Calculated properties

## H3PO4-promoted Si–N hydrolysis of the silicon nitride model cluster Si(NH2)2F-N(SiH3)2 in water, with 3 extra explicit water molecules and 1 M etchant, via an associative route other than the lowest route identified
PBE0-D3(BJ)/SMD//B3LYP-D4 results
remark: this method missed its lab check; ωB97M-V's Si-N barriers are far below those from measured etch rates
Gibbs free energy barrier at 25 °C (largest rise from the reactants or any preceding minimum): 42.9 kJ mol⁻¹

## Ni3Al (Pm-3m), C trapped at a vacancy of Al, C next to 6 Ni
r2SCAN results
remark: not checked against measurements; run without spin, though r2SCAN would give the crystal moments
binding energy Eb between the vacancy and the C interstitial (zero-point vibrations omitted, positive if binding is favourable): 0.19 eV
interstitial C–vacancy binding energy including zero-point energy (positive = attractive): 0.19 eV

## Ru/W(2 ML)/Mo(110) (single adatom, pseudomorphic film)
PBEsol results
remark: not checked against measurements; the added element's arrangement is assumed
lowest-barrier direction's hop activation energy: 0.884 eV

## cation-deficient wurtzite GaN with 2.08% of cation sites vacant to compensate Hf on 6.25% of cation sites, fully relaxed, single Ga44Hf3N48 SQS, single domain
HSE06 results
remark: not checked against measurements
e33: 0.90 C/m2
e31: -0.37 C/m2
e15: -0.28 C/m2
e31,f: -0.62 C/m2

## gas-phase dissociation MoO2Cl(NEtMe)⁻ → MoOCl(NEtMe) + O⁻
ωB97M-V//ωB97X-D3(BJ) results
remark: not checked against measurements; a ground state's spin is unsure
ΔE_diss(0 K): 6.58 eV

## low-density a-InGaZnO4 model with ρ = 5.24 g·cm⁻³, O atom (of a hydroxyl; neighbours Ga at 1.85 Å (which has 4 O), Zn at 2.04 Å (3 O); H at 0.984 Å; 0.98 Å from the defect) at interstitial H (charge -1; as a hydroxyl; nearest metals Ga at 2.3 Å, Zn at 2.6 Å, Ga at 2.7 Å, Ga at 3.0 Å and In at 3.6 Å)
r2SCAN ΔSCF results
remark: a learned potential made the glass; metals trap two of the electrons, and in HSE06 such forms are almost never as stable as charge +1; without the cell's charged background, about 0.2 eV higher per unit of positive charge
O 1s binding energy relative to the average for oxygen in the defect-free film: 1.52 eV

## NH2/NH-terminated amorphous Si3N4 (4.3 NH2/nm², 4.3 NH/nm²), reaction [C5H7O2]* + Ti(NMe2)4 → NMe2* + [C5H7O2]Ti(NMe2)3 (Ti(NMe2)4 = tetrakis(dimethylamido)titanium) at a full inhibitor layer of acetylacetone (enol) (bound by Hacac + NH2* → C5H7O2* + NH3; 3.4 per nm²), 1.16 nm² surface unit cell, gas-phase pressure of 10 Pa
transition-state theory on ωB97M-V//r2SCAN+rVV10 results
remark: not checked against measurements; from a constrained structure, not a true saddle; its edge-sharing tetrahedra may be unusually reactive; one patch of a glass that a learned potential made; the slab has a lower form; with estimated vibrations
Arrhenius activation energy Ea with the adsorbed state as initial state, T = 250 °C: 5.38 eV
log10 of the forward rate constant from the adsorbed state (s⁻¹) at 250 °C: -41.0
log10 of the reactive uptake coefficient at 250 °C: -53.0

## gas-phase dissociative ionization e⁻ + HfF3(NMe2) → HfF3 + NMe2⁺ + 2 e⁻
r2SCAN-D4//ωB97X-D3(BJ) results
remark: not checked against measurements; a ground state's spin is unsure; the ion is taken intact, though it has a lower isomer
thermodynamic threshold energy at 0 K: 12.52 eV

## (001) silicon with Hf0.5Zr0.5O2 over an interlayer of SiO2, O atom (bonded to 1 Si at 1.67 Å, 1 Hf at 2.01 Å and 1 Zr at 2.36 Å; at the SiO2/Hf0.5Zr0.5O2 interface nearest the channel's upper face) in a stack
HSE06 ΔSCF results
remark: atoms' shifts narrowly missed their lab check; one small model of the interface
O 1s BE shift (vs. mean line inside the a-SiO2 on top of the channel): -0.30 eV

## aqueous conversion of [Mn(OH)4(H2O)2]⁻ (octahedral, quintet) to [Mn(OH)4]⁻ (square planar, quintet), liquid water as the balancing species
LC-ωPBE-D3(BJ)/SMD//B3LYP-D4 with no outer waters results
remark: not checked against measurements; a structure keeps a stray imaginary mode
standard free energy change ΔG° at 25 °C: -13.0 kJ mol⁻¹

## amorphous In-Ga oxide (In:Ga = 1:5), O atom (bonded to 3 Ga at 1.82 to 2.01 Å), defect-free, quenched sample 2
r2SCAN results
remark: such values missed their lab check; a learned potential made the glass; the sign means little, as η is near 1
¹⁷O NMR quadrupolar coupling parameter C_Q: 4.38 MHz
η (EFG): 0.98

## α-cristobalite SiO2(101) with 2.4 OSiMe3 and 2.4 OH per nm², etch step (*O)Si(CH3)3 + SF4(g) → (*O)SiF(CH3)2 + CH3(SF3)(g) (SF4 replacing CH3), 1.63 nm² cell
ωB97M-V//r2SCAN+rVV10 with a CCSD(T) cluster correction results
remark: not checked against measurements
ΔE_ads before reaction (negative if bound): -0.34 eV
energy of the separated products relative to the separated reactants: -2.03 eV
reaction energy before product desorption, relative to the separated reactants: -2.64 eV